Calculated properties

[HSE06 hybrid DFT] InGaAl2P4 (Amm2), neutral aluminum monovacancy (V_Al), supercell size: 32 atoms: calculated widest gap near the Fermi level = 0.621 eV, calculated gap between filled and empty levels = 0.621 eV, net spin moment of the cell = 1 μB, largest spin moment on one atom = 0.203 μB
[DFT-LDA] BaZnO2 (110) surface (Pna2_1), slab thickness = 9.6 Å (remark: doubtful: it includes the strain energy of another functional's geometry): surface energy = 0.77 J/m²
[BEEF-vdW] MgZn2S3 (Cm): calculated widest gap near the Fermi level = 2.685 eV, calculated gap between filled and empty levels = 2.685 eV
[HSE03] W4PtCuAl10 (I4/mmm), iron-for-aluminum substitution (Fe_Al) (next to 8 Al and 4 W), x_Fe = 10%: density of states within about 0.4 eV of the Fermi level = 0.312 states/eV per atom, spin polarisation near the Fermi level = -19.03 %, net spin moment of the cell = 5.031 μB, largest spin moment on one atom = 3.397 μB
[DD-RSH-CAM] LiMnPO5 (P-1): calculated widest gap near the Fermi level = 3.633 eV, calculated gap between filled and empty levels = 3.633 eV, largest spin moment on one atom = 2.791 μB
[TM] HfTiSnS6 (Cm) (remark: doubtful: it includes the strain energy of another functional's geometry): formation energy = -1.18 eV per atom
[DFT-LDA] Ga2PSb (11-20) surface (P3m1), slab thickness = 6.1 Å: electron affinity = 4.71 eV
[DFT (PBEsol)] Sc3IrO7 (C222_1), neutral scandium self-interstitial (Sc_i), supercell size: 44 atoms (remark: not the ground state): density of states within about 0.4 eV of the Fermi level = 0.318 states/eV per atom, spin polarisation near the Fermi level = -40.66 %, net spin moment of the cell = 4.92 μB, largest spin moment on one atom = 0.745 μB
[r2SCAN meta-GGA] Li4Ge2S5O (Cm): volume = 18.1 Å³ per atom
[r2SCAN meta-GGA] In2Al3As4Sb (I-4m2), neutral antisite aluminum on the arsenic sublattice (Al_As) (site 1 of 2), relative to the pure elements, supercell of 30 atoms: formation energy = 3.24 eV
[r2SCAN meta-GGA] Pd3Au4Cu (C2/m): lattice constant a = 8.713 Å, lattice constant b = 4.055 Å, lattice constant c = 8.078 Å
[N12] Pt2Ge (P31m), beryllium-for-germanium substitution (Be_Ge) (site 1 of 2), 1 out of 9: density of states within about 0.4 eV of the Fermi level = 0.333 states/eV per atom
[HSE06 hybrid DFT] MgB7 (Imma), Sc substituting for Mg (12-fold site), 1 in 4 (remark: doubtful: it includes the strain energy of another functional's geometry): substitution energy = -0.56 eV
[rVV10] TeOSe (P2_1/m), phosphorus-for-selenium substitution (P_Se), 1 out of 8: substitution energy = 1.36 eV
[DFT (PBEsol)] Mo, substitutional zirconium (Zr_Mo), 1 out of 32: density of states within about 0.4 eV of the Fermi level = 0.644 states/eV per atom
[DFT (PBEsol)] NbNi (110) surface (P4/mmm), slab thickness = 5.7 Å: density of states within about 0.2 eV of the Fermi level = 0.992 states/eV per atom
[r²SCAN-L] Ba3Ti2MoO9 (P-3m1), neutral titanium monovacancy (V_Ti), relative to the pure elements, supercell of 30 atoms (remark: doubtful: it includes the strain energy of another functional's geometry): formation energy = 5.98 eV
[PET-MAD-S 1.6 (machine-learned potential)] CuPN2 (I-42d), F substituting for N, 1 in 16: substitution energy = 0.16 eV
[DFT-LDA] YWO4 (010) surface (C2/c), slab thickness = 10.9 Å: density of states within about 0.2 eV of the Fermi level = 0.526 states/eV per atom
[HSE06 hybrid DFT] La2ZnIrO6 (P21/c), (010) surface, 5.7 Å film: largest spin moment on one atom = 0.526 μB
[r2SCAN meta-GGA] Mg3N2 (10-10) surface (P6_3/mmc), slab thickness = 12.0 Å: electron affinity = 2.77 eV
[DFT (PBEsol)] MgScAu2 (Fm-3m), neutral magnesium monovacancy (V_Mg), supercell size: 64 atoms: density of states within about 0.4 eV of the Fermi level = 0.529 states/eV per atom
[DFT (PBEsol)] Ta4Pt (I4/m), nickel-for-platinum substitution (Ni_Pt), 1 out of 5: density of states within about 0.4 eV of the Fermi level = 0.797 states/eV per atom
[BLYP] Co2AlGe (Fm-3m): density of states within about 0.4 eV of the Fermi level = 0.488 states/eV per atom, spin polarisation near the Fermi level = 16.36 %, largest spin moment on one atom = 0.621 μB